Computed values

r2SCAN+rVV10 predicts that C$_{11}$H$_{11}$ClN$_{2}$O$_{4}$ in P2$_{1}$, #4 has a C 2p electron count per atom (filled states) of 2.6, an occupied C 2p band centre relative to the VBM of -5.26 eV, a H 1s electron count per atom (filled states) of 0.6, an occupied H 1s band centre relative to the VBM of -6.36 eV, an O 2p electron count per atom (filled states) of 4.6 and an occupied O 2p band centre relative to the VBM of -3.40 eV.